Calculated properties

We ran LAK on r²SCAN geometries on an O atom (bonded to 1 Ga and 3 Zn at 1.87 to 2.21 Å) in amorphous In-Ga-Zn-O (In:Ga:Zn = 1:1:2) (defect-free quenched configuration #3) (remark: such values missed their lab check; a learned potential made the glass) and found that its ¹⁷O C_Q is -4.34 MHz. We ran LAK on r²SCAN geometries on an O atom (bonded to 2 Ga and 1 Zn at 1.83 to 2.01 Å) in low-density amorphous InGaZnO₄ (5.24 g/cm³) (defect-free quenched configuration #7) (remark: such values missed their lab check; a learned potential made the glass) and found that its ¹⁷O C_Q is 4.61 MHz. When an O atom (bonded to 3 In; 3.04 Å from the defect) at an O vacancy (charge +2; the missing O was bonded to 4 In; nearest metals In at 2.1 Å, In at 2.2 Å, In at 2.9 Å, In at 3.0 Å and In at 3.9 Å) in In₂O₃ in the amorphous state is calculated with LAK on r²SCAN geometries (remark: such values missed their lab check; a learned potential made the glass), the ¹⁷O C_Q is 4.91 MHz. When an O atom (bonded to 1 In and 2 Ga; 2.60 Å from the defect) at an O vacancy holding one H (charge -1; as H on metal; the missing O was bonded to 1 In, 1 Ga and 2 Zn; nearest metals Zn at 1.6 Å, In at 2.0 Å, In at 2.2 Å, Zn at 2.3 Å and Ga at 3.0 Å) in amorphous In-Ga-Zn-O (In:Ga:Zn = 4:2:3) is calculated with LAK on r²SCAN geometries (remark: such values missed their lab check; a learned potential made the glass; it may ionize in a larger cell; metals trap two of the electrons, and in HSE06 such forms are almost never as stable as charge +1), the ¹⁷O C_Q is 4.77 MHz.